DFT results

Compound & Symmetry & System & Functional & Shear modulus [GPa] & Elastic modulus [GPa] & expt. \\
\hline
natroxalate (Na₂C₂O₄) & - & - & r2SCAN & 20 & 52 & - \\
hexagonal terbium rhodium boride TbRh₃B₂ & P6/mmm & no spin & r2SCAN & 114 & 292 & - \\
cubic Mg₂GeO₄ & Fd-3m & - & r2SCAN & 109 & 271 & shear modulus = 110 GPa (spinel, single crystal, 298 K) \\
tetragonal Ni₃P & - & - & r2SCAN & 63 & 173 & - \\
hexagonal La₂O₃ & P-3m1 & - & r²SCAN+rVV10 & 46 & 122 & - \\
CeO & Fm-3m & no spin & r2SCAN & 83.7 & 213 & - \\
tetragonal magnesium nickel silicide MgNi₂Si₂ & I4/mmm & - & r2SCAN & 31 & 85 & - \\
orthorhombic CaMgPd intermetallic & Pnma & - & r2SCAN & 23.1 & 61 & - \\
La2NF & R-3m & - & r2SCAN & 48 & 123 & - \\
Rb2K4Co2O5 & P42/mnm & - & r²SCAN+rVV10 & 10 & 27 & - \\
lanarkite-type Pb₂MoO₅ & - & - & r2SCAN & 16 & 42 & - \\
triclinic Li₄Ni₃Ti₃Nb₂O₁₆ & P1 & - & r²SCAN+U & 60 & 154 & - \\
NaYMnWO6 & P21 & - & r²SCAN+U & 62 & 160 & - \\
orthorhombic potassium erbium copper selenide KEr₂CuSe₄ & Cmcm & - & r2SCAN & 30 & 75 & - \\
B2 MgAu & Pm-3m & - & r2SCAN & 33 & 90 & - \\
hexagonal Ta₂Mn₃Ru intermetallic & P6₃/mmc & - & r2SCAN & 111 & 275 & - \\